Simulation summary

MnFe$_5$Ni$_4$ (P4mm, #99)
functional: MEAM (force field)
minimum optical phonon frequency ω$_{min}$ at the Γ point (imaginary modes negative): 53.30 cm-1

La$_3$PAs$_2$ (Immm, #71), (1 0 0) slab, d$_{slab}$ = 8.6 Å
functional: WC
electron affinity (EA): 3.1 eV

Cu3SbS4 (Pmn21), Li substituting for Cu (site 1 of 2), 1 in 12
functional: r2SCAN meta-GGA
remark: doubtful: the average over energy may be far from the value at the Fermi level itself, and can even change the other way
mean density of states in a window of roughly ±0.4 eV centred on E$_F$: 0.171 states/eV per atom

CaCuAl (I4/mmm, #139), neutral interstitial Al (Al$_{i}$), 30-atom supercell, elemental reference states
functional: DFT-LDA
remark: doubtful: it includes the strain energy of another functional's geometry
E$_f$: 0.5 eV